Computed values

Task: estimate the r²SCAN result for defect complex of an oxygen vacancy and an added fluorine atom near the a-SiO2/a-InGaZnO4 heterointerface (0.8 Å into the amorphous InGaZnO4 from interface 1) (remark: one site in one model; a lower structure may be missing; not checked against measurements).
Answer: Eb(F) at EF = EV of a-InGaZnO4 (vs. free F atom, Eb > 0 means bound) 4.31 eV, binding energy with respect to atomic F (positive = exothermic binding) at EF = EV + Eg/2 of amorphous InGaZnO4 5.07 eV and Eb(F) at EF = EC of a-InGaZnO4 (vs. free F atom, Eb > 0 means bound) 5.82 eV